First-principles data

| Compound | Symmetry | Case | Theory | Remark | Result |
|---|---|---|---|---|---|
| cubic HfAl7 | Fm-3m | - | PET-OMat-S (machine-learned potential) | without LO-TO splitting | top zone-centre optical mode 318 1/cm |
| tetragonal BaSr3S4 | P4/mmm | - | hybrid DFT (HSE06) | - | calculated Eg 3.29 eV |
| tetragonal HfMg | P4/nmm | on the lattice of HfCd | hybrid DFT (HSE06) | doubtful | ⟨vF⟩ 4.870 10⁵ m/s |
| tetragonal TlSb2O4Br | P4/mmm | - | DFT (LDA) | - | mean atomic volume 15.4 Å³ per atom |
| orthorhombic CoPt3O6 | Cmmm | at 2 GPa | SevenNet-0 (machine-learned potential) | not the ground state | mean atomic volume 11.5 Å³ per atom |
| NaLa2TaO6 | P21/c | +3% uniaxial strain along [100] | rMS-RPBEl | - | calculated minimum direct energy gap 4.386 eV |
| tetragonal Mg2CdZnTe4 | P-4m2 | at 6 GPa | PBE0 | - | calculated minimum direct energy gap 3.493 eV |
| Tl3TaTe4 | I-43m | - | DFT (PBEsol) | - | bulk modulus K 22 GPa |
| tetragonal WIr2In | P4/mmm | - | HSE12s+SOC | - | calculated Eg 0.00 eV |
| CaSnTi2O6 | Amm2 | - | hybrid DFT (HSE06) | - | calculated minimum direct energy gap 2.829 eV |
| L12 TiRh3 | - | +1.5% uniaxial strain along [111] | DFT (PBEsol) | - | softest optical mode frequency at q = 0 (negative if unstable) 167.3 1/cm |
| orthorhombic MgZn2S2Te | Imm2 | - | DFT (r2SCAN) | - | formation energy per atom -0.98 eV/atom |